crystal	space group	method	result
HfMo2O8	P213	r²SCAN	ε(0) 12
cubic intermetallic NbWMoRe	F-43m	rev-vdW-DF2	mass density 14.58 g/cm^3; decomposition energy (negative if stable) -3 meV atom⁻¹; DOS at E_F 0.38 per eV per atom
orthorhombic Hf3Zr3NiTe2 (hafnium zirconium nickel telluride)	Amm2	r²SCAN	E_form -0.6 eV/atom
orthorhombic PPtSb	Pca2_1	r²SCAN	E_form -0.6 eV/atom